Calculated properties

Q: What does DFT (PBEsol) give for the point defect Nb_Ge (4-fold site) in Ge3N4 [I41/amd, No. 141] (1 out of 12)?
A: The energy of substitution is -0.44 eV.

Task: estimate the HSE06 hybrid DFT result for Sr substituting for Ba (site 2 of 2) in BaGaGe [P63/mmc] (1 in 12).
Answer: energy of substitution 0.14 eV

Task: estimate the DFT (PBEsol) result for the point defect S_Cl (site 2 of 2) in AuCl2IRb4 [P2/m, No. 10] (1 out of 8).
Answer: energy of substitution 3.38 eV

Task: estimate the r2SCAN meta-GGA result for Mn substituting for Cu in CuAu-ordered CuInS2 [P-4m2] (1 in 8).
Answer: energy of substitution -0.10 eV

Task: estimate the DFT (PBEsol) result for the point defect Au_Pt in Pt-Ag compound PtAg3 [Pm-3m, No. 221] (1 out of 8).
Answer: energy of substitution -0.40 eV

Q: What does SevenNet-0+D3(BJ) (machine-learned potential) give for the point defect Cd_Au in potassium sodium gold antimonide (K3NaAu2Sb2) [Pm, No. 6] (1 out of 8)?
A: The energy of substitution is 0.22 eV.

Q: What does DFT (PBEsol) give for the point defect Fe_Ni (8-fold site) in nickel silicide (Ni5Si3) [P63/mcm, No. 193] (1 out of 20)?
A: The energy of substitution is 0.08 eV.

Q: What does SCAN+rVV10 give for the point defect S_O (next to 3 Ga) in scandium indium gallium oxide (ScInGa2O6) [Cm, No. 8] (1 out of 18) (remark: doubtful: it includes the strain energy of another functional's geometry)?
A: The energy of substitution is 1.88 eV.

Task: estimate the r2SCAN meta-GGA result for the point defect O_N in AsNV3 [Cmcm, No. 63] (1 out of 6).
Answer: energy of substitution -0.89 eV

Q: What does HSE06 hybrid DFT give for Te substituting for Se (site 1 of 6) in a sheet of WMo4S4Se6 (1 in 12)?
A: The energy of substitution is 0.74 eV.

Q: What does optPBE-vdW give for the point defect Ni_Pt in Ru-Pt-Al compound RuPtAl2 [P4/mmm, No. 123] (1 out of 8) (remark: doubtful: it includes the strain energy of another functional's geometry)?
A: The energy of substitution is 0.76 eV.

Q: What does DFT (PBEsol) give for the point defect N_O (site 3 of 4) in O8Si3Ti [P3, No. 143] (1 out of 24)?
A: The energy of substitution is 5.52 eV.